Computed values

Task: estimate the DFT (PBEsol) result for tetragonal BaRu₂AsP (I4mm).
Answer: bulk modulus 92 GPa

Task: estimate the PET-OMAD-S (machine-learned potential) result for monoclinic BaLaAuTe₃ (P2₁/m).
Answer: bulk modulus 33 GPa

Q: What does MACE-MPA-0 (machine-learned potential) give for TaNbTi (Imma)?
A: The bulk modulus is 150 GPa.

Task: estimate the PET-OMAD-S (machine-learned potential) result for tetragonal CaPdTe (I4₁md).
Answer: bulk modulus 65 GPa

Q: What does DFT (PBEsol) give for tetragonal LuB₂C₂ (I4/mcm)?
A: The bulk modulus is 191 GPa.

Task: estimate the DFT (PBEsol) result for cubic Mo₃Sb (Pm3̄n).
Answer: bulk modulus 240 GPa

Q: What does SevenNet-l3i5 (machine-learned potential) give for rhombohedral Li₃PS₃ (R3m)?
A: The bulk modulus is 24 GPa.

Task: estimate the PET-MAD-S 1.6 (machine-learned potential) result for trigonal Cs₃HF₂ (P3̄m1).
Answer: bulk modulus 18 GPa

Q: What does PET-OMAD-S+D3(BJ) (machine-learned potential) give for tetragonal InGaAl₂Sb₄ (P4̄m2)?
A: The bulk modulus is 52 GPa.

Task: estimate the r2SCAN meta-GGA result for cubic BaCa₃Pd (Pm3̄m).
Answer: bulk modulus 24 GPa

Q: What does PET-MAD-S 1.6 (machine-learned potential) give for orthorhombic Ta₂WSi₆ (C222)?
A: The bulk modulus is 178 GPa.

Q: What does PET-OMAD-S (machine-learned potential) give for tetragonal Cd₂AsBr (I4̄2d)?
A: The bulk modulus is 34 GPa.

Task: estimate the DFT (PBEsol) result for cubic ordered Hf₀.₅Zr₀.₅Mo (Fm3̄m).
Answer: bulk modulus 167 GPa

Q: What does PET-MAD-S 1.6 (machine-learned potential) give for Cs2MgI3Cl (Immm)?
A: The bulk modulus is 15 GPa.

Q: What does PET-MAD-S 1.6+D3(BJ) (machine-learned potential) give for trigonal RbAu₃S₂ (P3̄m1)?
A: The bulk modulus is 18 GPa.

Task: estimate the DFT (PBEsol) result for trigonal HfZr₄MoN₆ (P3m1).
Answer: bulk modulus 279 GPa

Task: estimate the PET-OMat-S (machine-learned potential) result for trigonal CaScAg₂Pb₂ (P3̄m1).
Answer: bulk modulus 46 GPa

Task: estimate the DFT (PBEsol) result for tetragonal CsAgC₂ (P4/mmm).
Answer: bulk modulus 27 GPa

Task: estimate the PET-OMAD-S (machine-learned potential) result for trigonal MgTiCu₂Ga₂ (P3̄m1).
Answer: bulk modulus 87 GPa

Task: estimate the DFT (PBEsol) result for orthorhombic NbPd (Pmma).
Answer: bulk modulus 213 GPa

Q: What does DFT (PBEsol) give for tetragonal WRh₂Ni (I4/mmm)?
A: The bulk modulus is 302 GPa.

Task: estimate the DFT (PBEsol) result for tetragonal Sc₆AlSn (P4/mmm).
Answer: bulk modulus 69 GPa

Task: estimate the PET-OMat-S (machine-learned potential) result for tetragonal Cs₅AuBr₄ (I4/mmm).
Answer: bulk modulus 10 GPa

Task: estimate the HSE06+D3(BJ) result for trigonal SnMoS₃Te (P3m1).
Answer: bulk modulus 46 GPa